DFT results

Compound, Case, Method, Remark, log K value for the reaction at 25 °C
complexation of aqueous [WO2(C2HO4)(C2H2O4)(OH)(H2O)] by C2H2O4 to form [WO2(C2HO4)2(C2H2O4)(H2O)] with loss of H2O, "ligand, in any protonation state: oxalate", PBE0-D3(BJ)/SMD//B3LYP-D4 with 12 explicit outer waters, "not checked against measurements, and ωB97M-V/SMD's mean absolute error on binding constants is 2.5 log units; a species may have a lower form", -1.6
complexation of aqueous [B(H2PO4)(OH)2(H2O)] by H3PO4 to form [B(H2PO4)2(OH)(H2O)] with loss of H2O, "ligand, in any protonation state: phosphate", r²SCAN-D4/SMD//B3LYP-D4 with 12 explicit outer waters, "not checked against measurements, and ωB97M-V/SMD's mean absolute error on binding constants is 2.5 log units", -2.2
equilibrium [Ge(C2O4)(OH)3(H2O)]⁻ + C2H2O4 ⇌ [Ge(C2O4)2(OH)(H2O)]⁻ + 2 H2O in aqueous solution, "ligand, in any protonation state: oxalate", r²SCAN-D4/SMD//B3LYP-D4 with no outer waters, "not checked against measurements, and ωB97M-V/SMD's mean absolute error on binding constants is 9.3 log units", 8.6
reaction [TiO(OH)4]²⁻ + C6H6O3 ⇌ [TiO(C6H5O3)(OH)3]²⁻ + H2O in aqueous solution, "ligand, in any protonation state: maltolate", PBE0-D3(BJ)/SMD//B3LYP-D4 with no outer waters, "not checked against measurements, and ωB97M-V/SMD's mean absolute error on binding constants is 9.3 log units", 5.2